According to r²SCAN+D3(BJ), hexagonal pentafluorophosphorane (space group P63/mmc) has a frequency of the lowest Γ-point optical mode (negative values denote imaginary frequencies) of 41.98 cm-1.

At the SevenNet-0 (machine-learned potential) level, monoclinic NaRbBi2O4 (space group C2) shows a frequency of the lowest Γ-point optical mode (negative values denote imaginary frequencies) of 54.88 cm-1.

At the PET-OMat-S+D3(BJ) (machine-learned potential) level, orthorhombic oxygen (space group Cmcm) shows a frequency of the lowest Γ-point optical mode (negative values denote imaginary frequencies) of 67.61 cm-1.

At the r²SCAN+D4 level, tetragonal Mg2Cd3Te5 (space group I-4m2) (ε_[100] = +2.4%, uniaxial) shows a frequency of the lowest Γ-point optical mode (negative values denote imaginary frequencies) of 30.55 cm-1, a one-third of the trace of the high-frequency dielectric tensor of 6.324 and a directionally averaged long-wavelength refractive index of 2.515.

According to PET-MAD-S 1.6 (machine-learned potential), kesterite CuAgZnSnS4 has a frequency of the lowest Γ-point optical mode (negative values denote imaginary frequencies) of 52.56 cm-1.

At the DFT (PBEsol) level, orthorhombic ZrSnO4 (space group Cmmm) (at a pressure of 4 GPa) shows a frequency of the lowest Γ-point optical mode (negative values denote imaginary frequencies) of 97.32 cm-1.

According to r2SCAN meta-GGA, orthorhombic ScMoN3 (space group Cmcm) (lattice parameters set to YMoN3 values) has a frequency of the lowest Γ-point optical mode (negative values denote imaginary frequencies) of 52.05 cm-1.

According to DFT (PBEsol), tetragonal LaRhGa3 (space group I4mm) has a frequency of the lowest Γ-point optical mode (negative values denote imaginary frequencies) of 66.81 cm-1.

According to r2SCAN meta-GGA, cubic WSi (space group P213) has a frequency of the lowest Γ-point optical mode (negative values denote imaginary frequencies) of 95.25 cm-1.

According to BEEF-vdW, rhombohedral MgAl2Te4 (space group R-3m) has a frequency of the lowest Γ-point optical mode (negative values denote imaginary frequencies) of 20.69 cm-1.

According to GFN1-xTB (tight binding), rhombohedral Be3CdSeTe3 (space group R3m) has a frequency of the lowest Γ-point optical mode (negative values denote imaginary frequencies) of 36.45 cm-1.

At the DFT (PBEsol) level, cubic Mg2Sc6C (space group Fm-3m) shows a frequency of the lowest Γ-point optical mode (negative values denote imaginary frequencies) of 55.70 cm-1.

According to DFT (PBEsol), tetragonal Ti3Pt4 (space group I4/mmm) (ε_[100] = -1.6%, uniaxial) has a frequency of the lowest Γ-point optical mode (negative values denote imaginary frequencies) of 64.76 cm-1.

At the PET-MAD-S 1.6 (machine-learned potential) level, tetragonal CsSr2F5 (space group I4/mmm) shows a frequency of the lowest Γ-point optical mode (negative values denote imaginary frequencies) of -60.82 cm-1.

According to r2SCAN meta-GGA, rhombohedral InB4NAs4 (space group R3m) (under biaxial strain of -1.2% in the (10-10) plane) has a frequency of the lowest Γ-point optical mode (negative values denote imaginary frequencies) of 65.42 cm-1.

According to DFT-LDA, Sb2Se2Te (space group R3m) (-2% uniaxial strain along [0001]) has a frequency of the lowest Γ-point optical mode (negative values denote imaginary frequencies) of 55.38 cm-1.

At the r2SCAN meta-GGA level, A15 V3Ir (ε_[001] = +3%, uniaxial) shows a frequency of the lowest Γ-point optical mode (negative values denote imaginary frequencies) of 131.5 cm-1.

According to PET-OMAD-S (machine-learned potential), tetragonal Al7NP6 (space group I-4m2) (lattice parameters set to Ga7NP6 values) has a frequency of the lowest Γ-point optical mode (negative values denote imaginary frequencies) of 75.14 cm-1.

At the DFT-LDA level, In4AlSb5 (space group I-4m2) shows a frequency of the lowest Γ-point optical mode (negative values denote imaginary frequencies) of 35.56 cm-1.

At the DFT (PBEsol) level, tetragonal ZrTaSi (space group I4/mmm) (+3% shear, axes [001] and [100]) shows a frequency of the lowest Γ-point optical mode (negative values denote imaginary frequencies) of 134.7 cm-1.

According to DFT-LDA, Lu2CCl2 (space group R-3m) (at 4.5 GPa) has a frequency of the lowest Γ-point optical mode (negative values denote imaginary frequencies) of 102.3 cm-1.

According to DFT (PBEsol), orthorhombic AgAsS (space group Pnma) has a frequency of the lowest Γ-point optical mode (negative values denote imaginary frequencies) of 19.98 cm-1.

According to MACE-MPA-0 (machine-learned potential), cubic strontium ferrate(IV) ([001] axis strained by +4.5%, remaining dimensions unchanged) has a frequency of the lowest Γ-point optical mode (negative values denote imaginary frequencies) of 92.50 cm-1.

According to MACE-MPA-0 (machine-learned potential), trigonal BaMgBiH (space group P3m1) has a frequency of the lowest Γ-point optical mode (negative values denote imaginary frequencies) of 74.36 cm-1.

At the MACE-MPA-0 (machine-learned potential) level, tetragonal V2Cr3 (space group I4/mmm) (under biaxial strain of -1% in the (110) plane) shows a frequency of the lowest Γ-point optical mode (negative values denote imaginary frequencies) of 133.0 cm-1.

At the r2SCAN meta-GGA level, orthorhombic Fr2KTl3Cl6 (space group Amm2) shows a frequency of the lowest Γ-point optical mode (negative values denote imaginary frequencies) of -35.81 cm-1, a one-third of the trace of the high-frequency dielectric tensor of 3.016 and a directionally averaged long-wavelength refractive index of 1.737.

At the HSE06 hybrid DFT level, tetragonal TiAgCu (space group I4mm) (lattice parameters set to ZrAgCu values) shows a frequency of the lowest Γ-point optical mode (negative values denote imaginary frequencies) of 113.2 cm-1.

According to PET-OMat-S (machine-learned potential), Zr2Ir (space group I4/mcm) has a frequency of the lowest Γ-point optical mode (negative values denote imaginary frequencies) of 91.05 cm-1.

According to HSE06 hybrid DFT, tetragonal BeCdZn2S4 (space group I-42m) has a frequency of the lowest Γ-point optical mode (negative values denote imaginary frequencies) of 83.82 cm-1.

At the r2SCAN meta-GGA level, HfS2 (space group Pbca) shows a frequency of the lowest Γ-point optical mode (negative values denote imaginary frequencies) of 55.60 cm-1.

At the HSE06 hybrid DFT level, orthorhombic RbNa2AgO2 (space group Pnnm) shows a frequency of the lowest Γ-point optical mode (negative values denote imaginary frequencies) of 43.01 cm-1.

According to HSE06 hybrid DFT, rhombohedral LaPt4Al3 (space group R-3m) (under biaxial strain of +0.75% in the (11-20) plane) has a frequency of the lowest Γ-point optical mode (negative values denote imaginary frequencies) of 65.71 cm-1.